crystal	space group	system	functional	theoretical widest gap near the Fermi level [eV]	theoretical gap between filled and empty levels [eV]
GaIn$_{2}$Sc$_{2}$N$_{5}$	Immm, orthorhombic	-	DD-r2SCANH	2.097	2.097
Mg2Cd3Se2Te3	I-4m2	-	DFT-HSE06	1.967	1.967
InScGe$_{2}$O$_{7}$	C2, monoclinic	Y$_{Sc}$, sublattice concentration 1/4	r2SCANh	4.499	4.499
Al$_{3}$GaSc$_{2}$N$_{6}$	P3m1, trigonal	S$_{N}$ (site 5 of 6), sublattice concentration 1/24	DFT-HSE06	2.103	0.000